* bare TiN(100), reaction MoO2Cl2 → MoO2Cl* + Cl* at a full inhibitor layer of benzaldehyde (bound by benzaldehyde → benzaldehyde*; 2.2 per nm²), 1.78 nm² cell, gas at 10 Pa: transition-state theory on rev-vdW-DF2//r2SCAN+rVV10 (remark: not checked against measurements; from a constrained structure, not a true saddle; the inhibitors move aside, over an unknown barrier; with estimated vibrations) base-10 logarithm of the reactive sticking coefficient, 400 °C 0.0